DFT results

Compound  Symmetry  System  Functional  Remark  E_f [eV atom⁻¹]  measured
Au8Pd4InBi3  I4/mmm  -  PET-MAD-S 1.6 (machine-learned potential)  -  -0.1  -
monoclinic Hf6ZrTiC2N6  #6  -  PET-MAD-S 1.6 (machine-learned potential)  -  -1.8  -
tetragonal LaY3Al8  #115  -  PBE  -  -0.5  -
tetragonal BaSrNbTiO6  #129  -  MACE-MPA-0 (machine-learned potential)  -  -3.1  -
monoclinic MgZn5S2Se3Te  #6  -  PBEsol  -  -0.7  -
cubic Zr3N4  #220  -  PBEsol  doubtful  -1.4  -
trigonal ordered Ga0.5Al0.5P  #156  -  r²SCAN+D4  -  -0.6  -
monoclinic BaS2  #15  -  PBE+D3  -  -1.5  -
monoclinic Li4Ge4Ta3NbO20  #6  -  PBE  -  -2.3  -
monoclinic Cd5HgS3Te3  #6  -  revPBE+D3(BJ)  -  -0.4  -
hexagonal HfB2  -  -  LDA  doubtful: it includes the strain energy of another functional's geometry  -1.2  formation enthalpy -80 kcal/mol (298 K)
Pt4SiGe3  Pm  -  PBE  doubtful: it includes the strain energy of another functional's geometry  -0.5  -
rhombohedral GeBiSbTe4  #160  -  rev-vdW-DF2  -  -0.1  -
monoclinic ordered In0.2Ga0.8Sb  #8  -  BLYP  doubtful: it includes the strain energy of another functional's geometry  -0.2  -
cubic ordered Sr0.875Ca0.125  #225  -  MACE-MPA-0 (machine-learned potential)  -  0.0  -
trigonal In3P2As  #156  -  PW91  doubtful: it includes the strain energy of another functional's geometry  -0.2  -
MgZn4O5  Imm2  -  MACE-MPA-0 (machine-learned potential)  -  -1.8  -
orthorhombic MoW3Se2Te6  #25  -  PBE  doubtful: it includes the strain energy of another functional's geometry  -0.1  -
orthorhombic Y4O4TeSe  #65  -  LDA  doubtful: it includes the strain energy of another functional's geometry  -3.3  -
orthorhombic HfZrTi3N5  #44  -  PET-MAD-S 1.6 (machine-learned potential)  -  -1.9  -
triclinic TaNbMo2As8  #1  -  r2SCAN  -  -0.4  -
tetragonal NaAlGe  #129  -  r2SCAN  doubtful: it includes the strain energy of another functional's geometry  -0.3  -
hexagonal La2O3  -  -  PBE  -  -3.3  formation enthalpy -3.7181 eV/atom (A-type, 298 K)
monoclinic HfSeS  #12  -  LDA  doubtful: it includes the strain energy of another functional's geometry  -1.5  -
stishovite (SiO2)  -  -  PBE+D3  doubtful: it includes the strain energy of another functional's geometry  -2.6  formation enthalpy -874.4 kJ/mol, or -3.0207 eV/atom (stishovite, 298 K)
trigonal TiMoC  #156  -  LDA  doubtful: it includes the strain energy of another functional's geometry  -0.5  -
monoclinic ordered Ga0.5Al0.5Sb  #8  -  SevenNet-0+D3(BJ) (machine-learned potential)  -  -0.1  -
monoclinic Pb4SSe2Te  #8  -  rev-vdW-DF2  -  -0.5  -
ZrTe5  Cmcm  sheet, 1 layer  PET-OMat-S+D3(BJ) (machine-learned potential)  -  -0.4  -
monoclinic Hf2SSeTe2  #6  -  PBE+D3(BJ)  -  -1.2  -
monoclinic FeAsS  #14  -  r²SCAN+rVV10  doubtful: it includes the strain energy of another functional's geometry  -0.4  -
Ta2NbC3  P-3m1  -  PET-MAD-S 1.6 (machine-learned potential)  -  -0.7  -